{"compound": "BeCdGe2As4", "space_group": "I-4", "system": "uniaxial [001] strain of +2%, laterally clamped", "method": "DFT-r2SCAN", "remark": "without LO-TO splitting", "highest optical phonon frequency at Γ [cm⁻¹]": 457}
{"compound": "CdHgZn2Te4", "space_group": "Cm", "system": "+2% strain applied along the [100] axis", "method": "Stillinger-Weber (force field)", "frequency of the lowest Γ-point optical mode (negative values denote imaginary frequencies) [cm⁻¹]": 47.80}
{"compound": "YCoSi", "space_group": "P4/nmm", "method": "DFT-r2SCAN", "net magnetization [μB/atom]": 0.08}
{"compound": "InAl3AsBi3", "space_group": "R3m", "method": "DFT-PBEsol", "D(E) averaged from about 0.2 eV below to about 0.2 eV above E_F [states/eV per atom]": 0.077, "modulus of rigidity (Hill average) [GPa]": 20.62, "isotropic Young's modulus in the Voigt–Reuss–Hill (VRH) scheme [GPa]": 53.70, "elastic tensor component C11 [GPa]": 74.36, "elastic tensor component C12 [GPa]": 32.82, "elastic tensor component C13 [GPa]": 26.47}
{"compound": "scandium monoselenide", "space_group": "P6_3/mmc", "method": "rSCAN", "formation enthalpy [eV/atom]": -1.86}
{"compound": "RhAl6Ge2", "space_group": "P-62m", "method": "DFT-PBEsol", "D(E) averaged from about 0.2 eV below to about 0.2 eV above E_F [states/eV per atom]": 0.210}
{"compound": "Pb2MgSn2S5", "space_group": "R-3m", "method": "PET-OMat-S (machine-learned potential)", "formation enthalpy [eV/atom]": -0.64}
{"compound": "In5ScN6", "space_group": "P31m", "method": "AK13", "effective mass of electrons [m0]": 0.22}
{"compound": "Nb2GaAl3", "space_group": "R-3m", "system": "P = 3 GPa", "method": "DFT-r2SCAN", "frequency of the lowest Γ-point optical mode (negative values denote imaginary frequencies) [cm⁻¹]": 107.2}
{"compound": "Ca3SbBrCl2", "space_group": "P4/mmm", "method": "DFT-r2SCAN", "remark": "without LO-TO splitting", "highest optical phonon frequency at Γ [cm⁻¹]": 264}
{"compound": "CsRb2Ir3S6", "space_group": "Cm", "method": "DFT-HSE06", "computed minimum vertical band gap [eV]": 2.472}
{"compound": "HgMgSe2", "space_group": "Pmc21", "system": "+2.4% biaxial strain in the (001) plane", "method": "DFT-HSE06", "atomic volume [Å³/atom]": 28.7}